First-principles data

1. intermetallic Fe2Al (I4/mmm, no. 139): DFT-r2SCAN V/N 12.4 Å³/atom
2. ordered CsSn0.5Si0.5Te2 (P2_1/c, no. 14): DFT-HSE06 computed band gap 1.97 eV